First-principles data

We ran RPBE on rescaled r²SCAN geometries on the Mn-F pair (Mn on Al's site and F off-centre on a vacant Al site) in Al in Fm-3m (108-site supercell, 3.51 Å apart, on lattice sites 4.88 Å apart, sharing 2 host neighbours, F beside 3 Al) (remark: the same calculation in r2SCAN missed its lab check on indium's pairs in Cu and Ag; takes r2SCAN's k-mesh correction, which is too large for this functional; may include binding to the vacancy beside F; may not be converged with the k-mesh) and found that its binding energy Eb (positive values indicate an attractive interaction) is 0.074 eV.